Computed values

a Si vacancy near the interface of SiO2 on 4H-SiC(11-20), 0.7 Å into the 4H-SiC from interface 2, at a site bonded to 3 C + 1 O by HSE06 (remark: one site in one model; the defect moves or rebonds away from this site; its rebonding leaves an atom further out short of a bond; a broken-symmetry spin state) → minimum C–C distance across the vacancy (q = 0) 1.63 angstrom, maximum Hirshfeld spin moment on a single atom (C), charge state 0 0.62 Bohr magnetons